Computed values

HfZrO4 (hafnium zirconate) [#7], Y_Hf–Mg_Hf, polar orthorhombic phase, Hf and Zr in alternate (001) planes, charge 0, spin 1/2, about C1 symmetry, nucleus: O with 2 Zr at 2.09 to 2.10 Å, 1 O at 2.17 Å and 1 Hf at 2.63 Å, with the most spin by HSE06 (remark: a lower, rearranged state exists) => ¹⁷O HFC principal value A_ii (lowest in magnitude) 50.0 MHz, ¹⁷O A-tensor eigenvalue of intermediate magnitude 51.3 MHz, oxygen-17 hyperfine interaction tensor eigenvalue farthest from zero -240 MHz, core-polarization contribution to the ¹⁷O isotropic hyperfine coupling constant 84.0 MHz